First-principles data

InPd4La2Sb3 (space group P-4m2) by r2SCAN → per-atom electron population of the occupied La(5d) states 2.1, occupied La 5d band center relative to the Fermi level -2.32 eV, per-atom electron population of the occupied La(4f) states 0.2, occupied La 4f band center relative to the Fermi level -1.71 eV, per-atom electron population of the occupied Pd(4d) states 9.3, occupied Pd 4d band center relative to the Fermi level -3.38 eV
GaV6Si (space group Pm-3) by r2SCAN → per-atom electron population of the occupied V(3d) states 4.0, occupied V 3d band center relative to the Fermi level -1.50 eV, per-atom electron population of the occupied Ga(4s) states 1.2, occupied Ga 4s band center relative to the Fermi level -7.34 eV, per-atom electron population of the occupied Ga(4p) states 2.7, occupied Ga 4p band center relative to the Fermi level -2.82 eV
C12H7BrN2O2S (space group P-1) by r²SCAN+rVV10 → per-atom electron population of the occupied N(2p) states 3.4, VBM-referenced center of mass of the occupied N 2p partial DOS -4.43 eV, per-atom electron population of the occupied S(3p) states 3.7, VBM-referenced center of mass of the occupied S 3p partial DOS -3.37 eV, per-atom electron population of the occupied Br(4p) states 4.9, VBM-referenced center of mass of the occupied Br 4p partial DOS -2.39 eV
CePbBa2O6 (space group P21/c) by r2SCAN → per-atom electron population of the occupied Ba(5p) states 5.9, VBM-referenced center of mass of the occupied Ba 5p partial DOS -10.70 eV, per-atom electron population of the occupied Pb(6s) states 1.0, VBM-referenced center of mass of the occupied Pb 6s partial DOS -6.41 eV, per-atom electron population of the occupied Pb(6p) states 0.9, VBM-referenced center of mass of the occupied Pb 6p partial DOS -2.96 eV
VCaP4O12 (space group C2/c) by r²SCAN+U → per-atom electron population of the occupied V(3d) states 3.4, VBM-referenced center of mass of the occupied V 3d partial DOS -0.87 eV, per-atom electron population of the occupied P(3p) states 0.9, VBM-referenced center of mass of the occupied P 3p partial DOS -8.07 eV, per-atom electron population of the occupied O(2p) states 4.7, VBM-referenced center of mass of the occupied O 2p partial DOS -5.98 eV
Cu5Te2Se2 (space group C2/m) by r2SCAN → per-atom electron population of the occupied Cu(3d) states 9.7, occupied Cu 3d band center relative to the Fermi level -2.64 eV, per-atom electron population of the occupied Te(5s) states 1.9, occupied Te 5s band center relative to the Fermi level -11.46 eV, per-atom electron population of the occupied Te(5p) states 4.5, occupied Te 5p band center relative to the Fermi level -3.05 eV
Sn2AuLa6 (space group P-62m) by r2SCAN → per-atom electron population of the occupied Sn(5s) states 1.4, occupied Sn 5s band center relative to the Fermi level -6.95 eV, per-atom electron population of the occupied Sn(5p) states 2.9, occupied Sn 5p band center relative to the Fermi level -1.63 eV
Th3CeCa4As8 (space group R-3m) by r²SCAN+rVV10 → per-atom electron population of the occupied As(4s) states 1.6, VBM-referenced center of mass of the occupied As 4s partial DOS -9.45 eV, per-atom electron population of the occupied As(4p) states 4.1, VBM-referenced center of mass of the occupied As 4p partial DOS -1.42 eV
KSbS2 (space group P2/c) by r²SCAN+rVV10 → per-atom electron population of the occupied K(3p) states 6.0, VBM-referenced center of mass of the occupied K 3p partial DOS -12.88 eV, per-atom electron population of the occupied Sb(5s) states 1.8, VBM-referenced center of mass of the occupied Sb 5s partial DOS -8.11 eV, per-atom electron population of the occupied Sb(5p) states 2.5, per-atom electron population of the occupied S(3p) states 4.8
PtCo (space group Cm) by r2SCAN → per-atom electron population of the occupied Co(3d) states 7.6, occupied Co 3d band center relative to the Fermi level -2.85 eV, per-atom electron population of the occupied Pt(5d) states 9.0, occupied Pt 5d band center relative to the Fermi level -3.91 eV
AlMnIr2 (space group P4/mmm) by r2SCAN → per-atom electron population of the occupied Ir(5d) states 8.1, occupied Ir 5d band center relative to the Fermi level -3.46 eV, per-atom electron population of the occupied Mn(3d) states 5.5, occupied Mn 3d band center relative to the Fermi level -2.98 eV, per-atom electron population of the occupied Al(3p) states 2.3, occupied Al 3p band center relative to the Fermi level -4.84 eV
GdNa3Br6 (space group P21/c) by r²SCAN+rVV10 → per-atom electron population of the occupied Gd(5d) states 1.7, per-atom electron population of the occupied Gd(4f) states 7.1, VBM-referenced center of mass of the occupied Gd 4f partial DOS -3.65 eV, per-atom electron population of the occupied Br(4p) states 5.5, VBM-referenced center of mass of the occupied Br 4p partial DOS -1.19 eV
Al7MgLa2 (space group P-4m2) by r2SCAN → per-atom electron population of the occupied La(5d) states 2.3, occupied La 5d band center relative to the Fermi level -2.32 eV, per-atom electron population of the occupied La(4f) states 0.2, occupied La 4f band center relative to the Fermi level -1.41 eV, per-atom electron population of the occupied Al(3p) states 2.3, occupied Al 3p band center relative to the Fermi level -3.18 eV
NbMnNiPt (space group Pmmm) by r2SCAN → per-atom electron population of the occupied Nb(4d) states 4.3, occupied Nb 4d band center relative to the Fermi level -3.16 eV, per-atom electron population of the occupied Mn(3d) states 5.7, occupied Mn 3d band center relative to the Fermi level -2.66 eV, per-atom electron population of the occupied Ni(3d) states 8.8, occupied Ni 3d band center relative to the Fermi level -2.18 eV
GaCaP (space group Pnma) by r2SCAN → per-atom electron population of the occupied Ga(4s) states 1.1, occupied Ga 4s band center relative to the Fermi level -7.80 eV, per-atom electron population of the occupied Ga(4p) states 2.3, per-atom electron population of the occupied P(3p) states 4.4, occupied P 3p band center relative to the Fermi level -3.34 eV
Al2PdLa (space group Cmcm) by r2SCAN → per-atom electron population of the occupied Al(3p) states 2.1, occupied Al 3p band center relative to the Fermi level -2.54 eV
C14H15ClN4O (space group P-1) by r²SCAN+rVV10 → per-atom electron population of the occupied C(2p) states 2.7, VBM-referenced center of mass of the occupied C 2p partial DOS -4.87 eV, per-atom electron population of the occupied H(1s) states 0.7, VBM-referenced center of mass of the occupied H 1s partial DOS -5.44 eV, per-atom electron population of the occupied O(2p) states 4.6, VBM-referenced center of mass of the occupied O 2p partial DOS -3.25 eV
Mn2MgSb4O12 (space group P1) by r²SCAN+U → per-atom electron population of the occupied Mn(3d) states 5.1, VBM-referenced center of mass of the occupied Mn 3d partial DOS -2.70 eV, per-atom electron population of the occupied Sb(5s) states 1.0, VBM-referenced center of mass of the occupied Sb 5s partial DOS -8.45 eV, per-atom electron population of the occupied Sb(5p) states 1.2, VBM-referenced center of mass of the occupied Sb 5p partial DOS -5.70 eV
MoTiGe4 (space group Cmmm) by r2SCAN → per-atom electron population of the occupied Ge(4p) states 2.7, occupied Ge 4p band center relative to the Fermi level -3.68 eV
Ga2Mo2C (space group P63/mmc) by r2SCAN → per-atom electron population of the occupied Mo(4d) states 5.2, occupied Mo 4d band center relative to the Fermi level -3.34 eV, per-atom electron population of the occupied Ga(4s) states 1.1, occupied Ga 4s band center relative to the Fermi level -6.25 eV, per-atom electron population of the occupied Ga(4p) states 2.0, occupied Ga 4p band center relative to the Fermi level -3.36 eV
BaSc2Bi2S (space group P4/mmm) by r²SCAN+rVV10 → per-atom electron population of the occupied Ba(5p) states 6.0, occupied Ba 5p band center relative to the Fermi level -14.84 eV, per-atom electron population of the occupied Sc(3d) states 1.9, occupied Sc 3d band center relative to the Fermi level -2.97 eV, per-atom electron population of the occupied Bi(6s) states 1.8, occupied Bi 6s band center relative to the Fermi level -11.21 eV
Al6TaZr (space group P4/mmm) by r2SCAN → per-atom electron population of the occupied Zr(4d) states 3.6, occupied Zr 4d band center relative to the Fermi level -1.99 eV, per-atom electron population of the occupied Ta(5d) states 4.5, occupied Ta 5d band center relative to the Fermi level -2.28 eV, per-atom electron population of the occupied Al(3p) states 2.1, occupied Al 3p band center relative to the Fermi level -3.64 eV
ordered La2Mg0.5Zn0.5 (space group P4/mmm) by r2SCAN → per-atom electron population of the occupied La(5d) states 2.5, occupied La 5d band center relative to the Fermi level -1.06 eV, per-atom electron population of the occupied La(4f) states 0.1, occupied La 4f band center relative to the Fermi level -0.68 eV, per-atom electron population of the occupied Zn(3d) states 9.9, occupied Zn 3d band center relative to the Fermi level -7.12 eV
Ti4NiAu (space group P4/mmm) by r2SCAN → per-atom electron population of the occupied Ti(3d) states 2.9, occupied Ti 3d band center relative to the Fermi level -1.52 eV, per-atom electron population of the occupied Ni(3d) states 8.8, occupied Ni 3d band center relative to the Fermi level -2.60 eV, per-atom electron population of the occupied Au(5d) states 9.6, occupied Au 5d band center relative to the Fermi level -5.35 eV
PdIrLaSi2 (space group I-4m2) by r2SCAN → per-atom electron population of the occupied La(5d) states 2.3, occupied La 5d band center relative to the Fermi level -2.93 eV, per-atom electron population of the occupied La(4f) states 0.2, occupied La 4f band center relative to the Fermi level -2.37 eV, per-atom electron population of the occupied Ir(5d) states 8.1, occupied Ir 5d band center relative to the Fermi level -3.34 eV
Mg3Rh2Ga9 (space group Immm) by r2SCAN → per-atom electron population of the occupied Rh(4d) states 8.5, occupied Rh 4d band center relative to the Fermi level -2.80 eV, per-atom electron population of the occupied Ga(4s) states 1.1, occupied Ga 4s band center relative to the Fermi level -6.93 eV, per-atom electron population of the occupied Ga(4p) states 2.4, occupied Ga 4p band center relative to the Fermi level -3.88 eV
HfPtMnO6 (space group P42nm) by r²SCAN+U → per-atom electron population of the occupied O(2p) states 4.9, VBM-referenced center of mass of the occupied O 2p partial DOS -3.62 eV
TiRbPo2 (space group C2/c) by r²SCAN+rVV10 → per-atom electron population of the occupied Rb(4p) states 6.0, VBM-referenced center of mass of the occupied Rb 4p partial DOS -11.63 eV, per-atom electron population of the occupied Ti(3d) states 2.8, VBM-referenced center of mass of the occupied Ti 3d partial DOS -1.27 eV, per-atom electron population of the occupied Po(6p) states 4.7, VBM-referenced center of mass of the occupied Po 6p partial DOS -1.97 eV
ordered SrGa0.75Al0.25 (space group Pmm2) by r2SCAN → per-atom electron population of the occupied Ga(4s) states 1.4, occupied Ga 4s band center relative to the Fermi level -5.86 eV, per-atom electron population of the occupied Ga(4p) states 2.9, occupied Ga 4p band center relative to the Fermi level -1.42 eV, per-atom electron population of the occupied Al(3p) states 2.8, occupied Al 3p band center relative to the Fermi level -1.40 eV
Sc4GeSeS2 (space group P2/m) by r2SCAN → per-atom electron population of the occupied Se(4p) states 4.7, occupied Se 4p band center relative to the Fermi level -4.88 eV, per-atom electron population of the occupied S(3p) states 4.8, occupied S 3p band center relative to the Fermi level -5.39 eV
PdFeSc4 (space group C2/c) by r2SCAN → per-atom electron population of the occupied Sc(3d) states 1.8, occupied Sc 3d band center relative to the Fermi level -1.51 eV, per-atom electron population of the occupied Fe(3d) states 7.0, occupied Fe 3d band center relative to the Fermi level -1.89 eV, per-atom electron population of the occupied Pd(4d) states 9.3, occupied Pd 4d band center relative to the Fermi level -3.67 eV
Mn7CuLa8O24 (space group P4/mmm) by r²SCAN+U → per-atom electron population of the occupied Mn(3d) states 4.9, occupied Mn 3d band center relative to the Fermi level -4.81 eV, per-atom electron population of the occupied O(2p) states 5.0, occupied O 2p band center relative to the Fermi level -4.61 eV